Simulation summary

[HISS] La2Zn3AlGe4 (space group P-4m2, #115), Zn-site Cd (5-fold site), dopant: Cd, 16.7% (remark: doubtful): electronic DOS in a window of about ±0.4 eV centered on the Fermi energy = 0.328 states/eV per atom
[r2SCAN+rVV10] WTiMo2Se8 (space group Imm2, #44), neutral Mo-on-Se antisite (site 1 of 4), 24 atoms per supercell (remark: doubtful: the cells may differ in a second way, such as a distortion that only some of them made, so their differences needn't come from the stated change): electronic DOS in a window of about ±0.4 eV centered on the Fermi energy = 0.254 states/eV per atom
[rev-vdW-DF2] Pd2Si (space group P31m): electronic DOS in a window of about ±0.4 eV centered on the Fermi energy = 0.214 states/eV per atom
[DFT (PBEsol)] ZrIrGa5 (space group P4/mmm, #123), Ga-site Ge (12-fold site), 1 of 20 replaced: electronic DOS in a window of about ±0.4 eV centered on the Fermi energy = 0.390 states/eV per atom
[DFT-LDA] Zr6TeSe5 (space group P-62m, #189): electronic DOS in a window of about ±0.4 eV centered on the Fermi energy = 0.439 states/eV per atom
[DFT (PBEsol)] ScZr3Zn8 (space group P3m1), neutral Sc-on-Zr antisite (next to 12 Zn and 4 Zr), 36-atom cell: electronic DOS in a window of about ±0.4 eV centered on the Fermi energy = 0.937 states/eV per atom
[BEEF-vdW] Zr5AlC2 (space group P-6m2, #187), Al-site Zn, 1 of 4 replaced: electronic DOS in a window of about ±0.4 eV centered on the Fermi energy = 0.640 states/eV per atom
[HSE06 hybrid DFT] Pt2Ni12Ge7 (space group P-6, #174), Ge-site Si (site 1 of 3), 1 of 14 replaced: electronic DOS in a window of about ±0.4 eV centered on the Fermi energy = 0.256 states/eV per atom